Computed values

* Ti3Pt (space group Pm-3n), Cd substituting for Ti, 1 in 24: OFR2 density of states within about 0.4 eV of the Fermi energy 1.157 states/eV per atom
* Ga3Ni2Co (space group P4/mmm), (101) surface plane, 10.7 Å film: HSE06 hybrid DFT (remark: doubtful: it includes the strain energy of another functional's geometry) surface energy γ 1.8 J/m^2
* GeCr2VSeS5 (space group P1): r2SCAN meta-GGA magnetization M 0.8 Bohr magnetons per atom
* AgCl (space group R3m), S substituting for Cl (site 2 of 4), 1 in 16: DFT (PBEsol) (remark: doubtful: the moment doesn't fit the electron count, so bands are partly filled on this k-mesh) net spin magnetic moment per cell 0.555 μB, largest on-site spin moment 0.132 μB
* Al5Rh6Mn (space group Cmmm): DFT (PBEsol) minimum optical phonon frequency ω_min at the Γ point (imaginary modes negative) 128.3 1/cm
* Ni4LaSi (space group Cmmm), neutral lanthanum vacancy defect, 36-atom cell, from the pure elements: r2SCAN+SOC defect formation energy 4.1 eV
* Al3Pt4La (space group R-3m), zinc atom occupying an aluminum lattice site (8-fold site), 1 in 21: HSE06 hybrid DFT substitution energy E_sub 1.2 eV
* Ga2NiRh3 (space group P-3m1), (11-20) surface plane, 4.2 Å film: HSE06 hybrid DFT vacuum work function 4.8 eV
* BeMnSe2 (space group P-4m2): r2SCAN meta-GGA bulk modulus 66 GPa
* AlB2-type ZrB2 (space group P6/mmm), iridium atom occupying a zirconium lattice site, 1 in 8: DFT (PBEsol) density of states within about 0.4 eV of the Fermi energy 0.223 states/eV per atom
* Ca6SeTe5 (space group C2/m): r2SCAN meta-GGA ΔEf -2.0 eV per atom
* ordered Cd0.2Zn0.8S0.2Se0.8 (space group I-4m2), (100) surface plane, 6.0 Å film: HSE06 hybrid DFT calculated smallest direct gap 2.566 eV